Formula & Space group & System & Theory & Remark & Result \\
\hline
In5PAs4 & I-4m2 & -1.5% uniaxial strain along [110] & LDA & - & energy relative to the unstrained cell 0.939 meV/atom; uniaxial stress, positive in tension -0.737 GPa \\
14H-silicon carbide & - & -2.4% biaxial strain in the (0001) plane & PBEsol & - & energy relative to the unstrained cell 24.72 meV/atom; mean in-plane stress, positive in tension -15.76 GPa \\
scheelite-type silver perrhenate & - & +3.6% biaxial strain in the (100) plane, other dimensions held & WC & - & energy relative to the unstrained cell 11.59 meV/atom; mean in-plane stress, positive in tension 3.351 GPa \\
Ba2TiSnO6 & P4/mmm & +1% biaxial strain in the (001) plane, other dimensions held & PBE & - & energy relative to the unstrained cell 2.614 meV/atom; mean in-plane stress, positive in tension 3.262 GPa \\
Fe6Ga2C & P4/mmm & -2.4% biaxial strain in the (100) plane & PBEsol & doubtful & energy relative to the unstrained cell 17.46 meV/atom \\
Al$_2$SeTe & - & 2D sheet, +1% biaxial strain in its plane & PBEsol & - & energy relative to the unstrained cell 1.542 meV/atom; mean in-plane stress, positive in tension 0.791 N/m \\
NbO$_{10}$Ta$_3$ & Pm & +2% biaxial strain in the (001) plane & PBEsol & - & energy relative to the unstrained cell 9.520 meV/atom; mean in-plane stress, positive in tension 5.612 GPa \\
tetragonal barium titanate & - & +2.4% biaxial strain in the (100) plane, other dimensions held & rigid-ion Morse (force field) & doubtful & energy relative to the unstrained cell 15.19 meV/atom; mean in-plane stress, positive in tension 7.407 GPa \\
MnPdTe$_2$ & P-3m1 & -1.5% uniaxial strain along [0001] & SevenNet-0 (machine-learned potential) & - & energy relative to the unstrained cell 0.872 meV/atom; uniaxial stress, positive in tension -0.813 GPa \\
Si4GeC3 & P-43m & +1% uniaxial strain along [111] & r2SCAN & - & energy relative to the unstrained cell 1.335 meV/atom; uniaxial stress, positive in tension 3.411 GPa \\
Hf$_4$SiZn & I422 & -2% uniaxial strain along [110] & PET-OMAD-S (machine-learned potential) & - & energy relative to the unstrained cell 3.127 meV/atom; uniaxial stress, positive in tension -2.727 GPa \\
hcp silver & P6$_3$/mmc & -3.6% biaxial strain in the (0001) plane & PBE+D3(BJ) & doubtful & energy relative to the unstrained cell 33.11 meV/atom \\
AlGaP$_2$ & P-4m2 & -0.8% uniaxial strain along [100] & GFN1-xTB (tight binding) & - & energy relative to the unstrained cell 0.425 meV/atom; uniaxial stress, positive in tension -0.808 GPa \\
Sc2InAlN4 & I-4m2 & -0.8% biaxial strain in the (100) plane & PET-MAD-S 1.6 (machine-learned potential) & - & energy relative to the unstrained cell 1.954 meV/atom; mean in-plane stress, positive in tension -3.613 GPa \\
zinc-blende aluminum phosphide & - & -0.8% uniaxial strain along [110] & PBEsol+D3 & - & energy relative to the unstrained cell 0.501 meV/atom; uniaxial stress, positive in tension -0.986 GPa \\
GeHg$_4$Se$_8$Sn & C2 & +2.4% uniaxial strain along [010] & PET-OMAD-S (machine-learned potential) & - & energy relative to the unstrained cell 1.454 meV/atom; uniaxial stress, positive in tension 0.695 GPa \\